Calculated properties

Formula	Symmetry	Case	Theory	Remark	Result
CsCoF3	C2/m	-	r²SCAN+U	-	energy above the ground-state hull 0.0 meV/atom; volumetric mass density 4.96 g/cc
tetragonal Ga$_{2}$ZnSiAs$_{4}$	No. 121	-	r²SCAN	-	per-axis rms displacement of Zn atoms from equilibrium at 298 K 0.101 Å; per-axis rms displacement of Ga atoms from equilibrium at 298 K 0.091 Å; per-axis rms displacement of Si atoms from equilibrium at 298 K 0.082 Å; per-axis rms displacement of As atoms from equilibrium at 298 K 0.083 Å
SrTb2O4	Pnma	at 300 K	r²SCAN	-	lattice thermal conductivity along the a axis 2.6 W/m·K; phonon thermal conductivity along b 6.8 W/m·K; phonon thermal conductivity parallel to c 2.6 W/m·K
α-titanium aluminium carbide 312	-	-	r²SCAN + spin-orbit coupling	The undoped crystal's own electrons and holes change the coefficient by 10 μV/K or more up to 10²¹ per cm³ at 300 K, up to 10²¹ at 600 K and up to 10²¹ at 900 K, and the second set's often at heavier doping and lower temperature too. Those values hang on the overlap, and on giving electrons and holes the same relaxation time. r2SCAN can close a real gap. HSE06 gives these bands no gap	a-axis electrical conductivity per relaxation time σ/τ of the undoped material at room temperature 300 ×10¹⁸ per Ω m s; a-axis electrical conductivity per relaxation time σ/τ of the undoped material at 600 K 310 ×10¹⁸ per Ω m s; a-axis electrical conductivity per relaxation time σ/τ of the undoped material at 900 K 310 ×10¹⁸ per Ω m s